Computed values

## AlScN2 (Pmc21, orthorhombic), positive charge carriers (holes)
r2SCAN + spin-orbit coupling results
Seebeck coefficient (1e+18 cm⁻³ doping, 300 K): 544 μV/K
Seebeck coefficient (1e+19 cm⁻³ doping, 300 K): 347 μV/K
Seebeck coefficient (1e+20 cm⁻³ doping, 300 K): 167 μV/K
Seebeck coefficient (1e+21 cm⁻³ doping, 300 K): 87 μV/K

## MoAlBa2O6 (I4/mmm, tetragonal)
r2SCAN+U and HSE06 results
εs: 27.3

## ScHoS3 (Pnma, orthorhombic), at 600 K
r²SCAN results
50% thermal conductivity accumulation frequency: 51 cm-1
90% thermal conductivity accumulation frequency: 256 cm-1

## barium molybdate (I41/amd, tetragonal), electrons in the conduction band
HSE06 + spin-orbit coupling results
maximum PF/τ at 300 K: 4.1 ×10¹⁰ W/(m K² s)
maximum PF/τ at 600 K: 11 ×10¹⁰ W/(m K² s)
maximum PF/τ at 900 K: 17 ×10¹⁰ W/(m K² s)